We ran MEAM (force field) on B2 NiMn ([001] axis strained uniaxially by -1%) and found that its energy relative to the unstrained cell is -0.408 meV/atom and its uniaxial stress, positive in tension is 1.028 GPa.
We ran GGA-PBEsol on TaNi$_{7}$ (space group P$\bar{6}$m2) and found that its bulk modulus is 236 GPa.
When TiVO4 (space group I41md) (+2% uniaxial strain along [100], other dimensions held) is calculated with AM05, the net magnetic moment is 0.2 μB/atom.
When Cu5AuAg2In6Sn2 (space group Fmm2) (+1.2% biaxial strain in the (010) plane) is calculated with GGA-PBEsol, the calculated band gap is 0.0 eV.
We ran r²SCAN on Ni$_{6}$Ga$_{2}$Cd (space group C2/m) and found that its formation energy is -0.1 eV/atom.
We ran r²SCAN on ordered CdSe$_{0.5}$S$_{0.25}$Te$_{0.25}$ (space group Cm) and found that its volume is 30 Å³/atom.
We ran HSE on Lu$_{2}$NiAl$_{4}$Si$_{2}$ (space group I4/mmm) and found that its density of states within about 0.2 eV of the Fermi level is 0.262 states/eV per atom.
When Hf$_{2}$RuPdAs$_{2}$ (space group I$\bar{4}$2d) is calculated with r²SCAN, the volume is 19 Å³/atom.
We ran PET-MAD-S 1.6 (machine-learned potential) on CsRbAgBi (space group Amm2) and found that its volume is 42 Å³/atom.
We ran vdW-DF3-opt2 on Ti$_{2}$RhNiAg$_{2}$Al$_{2}$ (space group F222) and found that its density of states within about 0.4 eV of the Fermi level is 0.699 states/eV per atom and its energy relative to the P-4m2 order is 75.37 meV/atom.
When AuBF5 (space group P4/n) is calculated with rVV10, the volume is 13 Å³/atom.
We ran vdW-DF-cx on TiMnTe$_{4}$ (space group P$\bar{3}$m1) (biaxially strained by +1.5% in the (0001) plane) and found that its density of states within about 0.2 eV of the Fermi level is 0.663 states/eV per atom, its spin polarisation near the Fermi level is -4.26 % and its largest spin moment on one atom is 3.042 μB.
When Nb$_{5}$WCr$_{4}$ (space group P4/mmm) is calculated with r²SCAN, the lowest optical phonon at the zone centre (negative if imaginary) is 38.41 cm⁻¹.
We ran BEEF-vdW on Cu2O (space group Pn-3m) (+6.75% shear strain between [110] and [001]) and found that its mean electron effective mass is 0.95 m_e. When unstrained Cu2O (cuprite, Pn-3m) is measured, the electron mass is 0.99 m_e (polaron mass, uncorrected).
We ran PBEsol+SOC on VNi$_{2}$Si$_{3}$ (space group Fmmm) and found that its calculated band gap is 0.0 eV.
We ran GGA-PBEsol on Hf2Zr6ON (space group I4/mmm) and found that its calculated band gap is 0.0 eV.
We ran vdW-DF3-opt2 on HfGe2 (space group Cmcm) and found that its formation energy is -0.5 eV/atom.
When Ag2CuF4 (space group Cmce) (+1% biaxial strain in the (001) plane) is calculated with GGA-PBEsol, the hole mass (harmonic mean over directions) is 1.585 m_e, the largest spin moment on one atom is 0.642 μB, the energy relative to the unstrained cell is 0.579 meV/atom and the mean in-plane stress, positive in tension is 0.777 GPa.
We ran PET-OMAD-S (machine-learned potential) on SrAuAl2Ge (space group I4mm) and found that its shear modulus (Hill average) is 38.08 GPa, its Young's modulus (Hill average) is 96.85 GPa, its elastic constant C11 is 108.0 GPa, its elastic constant C12 is 48.71 GPa, its elastic constant C13 is 49.99 GPa and its elastic constant C33 is 124.4 GPa.
When ordered Ba$_{0.5}$Sr$_{0.5}$Se$_{0.5}$Te$_{0.5}$ (space group R3m) is calculated with PET-MAD-S 1.6 (machine-learned potential) (remark: without LO-TO splitting), the highest zone-center phonon frequency is 142 cm-1.
When TiRh$_{4}$ZnCdAl (space group P4mm) ([001] axis strained uniaxially by +3%) is calculated with r²SCAN, the mean transverse strain is -1.079 %.
When BaCa$_{2}$Sn (space group Cmcm) (biaxially strained by +0.8% in the (001) plane) is calculated with AM05, the calculated band gap is 0.0 eV.
When TaV$_{5}$Rh$_{2}$ (space group P$\bar{4}$m2) (biaxially strained by -2% in the (001) plane) is calculated with GGA-PBEsol, the volume is 13 Å³/atom.
We ran GGA-PBEsol on AuCuZn2 (space group Pmmn) (-2.4% biaxial strain in the (001) plane) and found that its calculated band gap is 0.0 eV.
We ran r²SCAN on MgLa$_{3}$O (space group Pm$\bar{3}$m) (pressure: 1 GPa) and found that its density of states within about 0.2 eV of the Fermi level is 0.713 states/eV per atom.
We ran LDA on Co3CuAl2 (space group P3m1) (at 6 GPa) and found that its net magnetic moment is 0.3 μB/atom.
When Ru5Rh (space group C2/m) (+2.4% biaxial strain in the (001) plane) is calculated with WC, the density of states within about 0.4 eV of the Fermi level is 0.951 states/eV per atom.
We ran GGA-PBEsol on CrAs2 (space group Pa-3) and found that its density of states within about 0.4 eV of the Fermi level is 0.832 states/eV per atom, its spin polarisation near the Fermi level is 31.20 %, its largest spin moment on one atom is 2.636 μB and its energy relative to the C2/m structure is 304.0 meV/atom.
We ran LDA on a sheet of CuCl2 (+2.4% uniaxial strain in its plane, at right angles to a shortest lattice vector, other dimensions held) and found that its density of states within about 0.2 eV of the Fermi level is 1.029 states/eV per atom and its largest spin moment on one atom is 0.000 μB.
When MnCu$_{2}$Ga (space group Fm$\bar{3}$m) (I4/mmm before relaxation) is calculated with RPA@PBEsol (remark: doubtful: it includes the strain energy of another functional's geometry), the formation energy is -0.1 eV/atom.
When HfMoSnS$_{6}$ (space group Cm) is calculated with TM, the density of states within about 0.2 eV of the Fermi level is 0.377 states/eV per atom.
When ordered Hf$_{2.5}$Zr$_{0.5}$Se$_{4}$ (space group P1) is calculated with r²SCAN, the lattice constant a is 7.279 Å, the lattice constant b is 7.347 Å, the lattice constant c is 7.427 Å, the density is 8.716 g/cm³, the mean distance to the nearest neighbour is 2.668 Å and the shortest distance from Se to its first shell of neighbours is 2.632 Å.